{"compound": "chalcopyrite-type ZnSiP2", "system": "Si(Zn) defect", "method": "r²SCAN with HSE06 band edges", "emission bandwidth at 300 K for hole capture by a center of charge +1 [eV]": 0.31}
{"compound": "GaInZnO4", "space_group": "R3m, no. 160", "system": "Sb(Zn) defect", "method": "r²SCAN with HSE06 band edges", "remark": "further charges may be stable", "(+3/+1) CTL above the VBM [eV]": 2.21, "(+3/+1) CTL below the CBM [eV]": 0.80}
{"compound": "PdCa2O4", "space_group": "Pbam, no. 55", "system": "Ca(Pd) defect", "method": "r²SCAN with HSE06 band edges", "remark": "further charges may be stable", "(−1/−2) CTL above the VBM [eV]": 0.76, "(−1/−2) CTL below the CBM [eV]": 1.68}
{"compound": "RuSrBa2O6", "space_group": "I4/m, no. 87", "system": "(101) face, Sr termination above O", "method": "DFT-r2SCAN", "work function φ [eV]": 1.05}
{"compound": "YPd2B2C", "space_group": "I4/mmm", "system": "(001) surface, ending in YC over B", "method": "DFT-r2SCAN", "work function φ [eV]": 3.10}
{"compound": "Al4SiO8", "space_group": "C2/m, no. 12", "system": "Co(Al) defect, 4i site at (0.24, 0, 0.64)", "method": "r²SCAN with HSE06 band edges", "spectral width of the emission at T = 300 K (e⁻ capture, initial q = +1) [eV]": 0.65}
{"compound": "CdMo6S8", "space_group": "R-3", "system": "(10-11) surface, ending in half a plane of Cd over S", "method": "DFT-r2SCAN", "surface relaxation Δz of the outer Cd atoms (relative to the slab center, outward positive) [Å]": -1.64}
{"compound": "tetragonal garnet CaGeO3", "system": "V(Ca) defect, 16f (0.12, 0.0, 0.25), growth conditions giving the lowest defect formation energy", "method": "r²SCAN with HSE06 band edges", "remark": "further charges may be stable", "defect formation energy with E_F halfway between the VBM and CBM [eV]": 3.14}
{"compound": "Ba2BO3Br", "space_group": "P-3m1, no. 164", "system": "N(O) defect, under the most favorable growth conditions for the defect", "method": "r²SCAN with HSE06 band edges", "ΔE_f(q = +1) with the Fermi energy at the VBM [eV]": 0.94, "ΔE_f(q = 0) with the Fermi energy at the VBM [eV]": 1.82, "ΔE_f(q = -1) with the Fermi energy at the VBM [eV]": 4.54}
{"compound": "Mg3ZnO4", "space_group": "Cm", "system": "Al on Mg's site, site 2a at 0.25 0 0.92, in the growth that favours it most", "method": "r²SCAN with HSE06 band edges", "ΔE_f(q = +1) with the Fermi energy at the VBM [eV]": -3.07, "ΔE_f(q = 0) with the Fermi energy at the VBM [eV]": 1.14}
{"compound": "CaGaO4B", "space_group": "Ccc2, no. 37", "system": "Li(Ca) defect", "method": "DFT-HSE06", "remark": "further charges may be stable", "(+1/−1) CTL above the VBM [eV]": 1.17, "(+1/−1) CTL below the CBM [eV]": 4.69}
{"compound": "YMo2SbO9", "space_group": "C2/c", "system": "Cr on Mo's site, site 8f at 0.25 0.19 0.7, in the growth that favours it most", "method": "r²SCAN with HSE06 band edges", "remark": "further charges may be stable", "ΔE_f(q = 0) with the Fermi energy at the VBM [eV]": 1.89, "ΔE_f(q = -1) with the Fermi energy at the VBM [eV]": 4.93, "ΔE_f(q = -2) with the Fermi energy at the VBM [eV]": 8.50}